compound  method  remark  result
amorphous Si60Al40 oxynitride with 32% N  DFT-r2SCAN  a learned potential made the glass  DC dielectric constant 6.79
a-Si0.51B0.49O1.15N0.4  DFT-r2SCAN  a learned potential made the glass  DC dielectric constant 4.11
a-HfO2-La2O3-Nb2O5 (molar ratio 68.4:16.4:15.1)  DFT-r2SCAN  a learned potential made the glass  DC dielectric constant 22.0
a-Te63Ge37  r2SCAN with HSE06's shift  a learned potential made the glass  index of refraction at 1550 nm 4.512
a-S50Sb32Te12Ge6  r2SCAN+rVV10  a learned potential made the glass  density 4.226 g/cm^3; E-modulus 19.4 GPa; average coordination number 2.51; average bond length d_avg 2.515 Å; per-atom formation energy -0.188 eV per atom
amorphous ZrO2-doped La2O3 (16.5 mol% ZrO2)  r2SCAN with HSE06's shift  a learned potential made the glass  calculated E_Tauc 5.05 eV; index of refraction at 633 nm 2.089
amorphous Ge25S48Te27  r2SCAN+rVV10  a learned potential made the glass  density 3.653 g/cm^3; E-modulus 15.4 GPa; average coordination number 2.51; average bond length d_avg 2.364 Å; per-atom formation energy -0.158 eV per atom
a-SiO2-K2O-Na2O (molar ratio 66.7:19.3:14)  r2SCAN+rVV10  a learned potential made the glass  density 2.368 g/cm^3; E-modulus 40.2 GPa; avg. CN of cations 4.94; average bond length d_avg 2.254 Å; per-atom formation energy -2.70 eV per atom
amorphous Si55B36Zr9 oxide  r2SCAN with HSE06's shift  a learned potential made the glass  calculated E_Tauc 6.01 eV; index of refraction at 633 nm 1.509
amorphous Co72B22Mo6  DFT-r2SCAN  a learned potential made the glass  density 8.449 g/cm^3; average coordination number 12.1; average bond length d_avg 2.414 Å; per-atom formation energy 0.0445 eV per atom
a-Si0.53Al0.47O1.4N0.25  DFT-r2SCAN  a learned potential made the glass  DC dielectric constant 7.05
amorphous Co88P12  DFT-r2SCAN  a learned potential made the glass  density 8.441 g/cm^3; average coordination number 12.3; average bond length d_avg 2.488 Å; per-atom formation energy -0.00793 eV per atom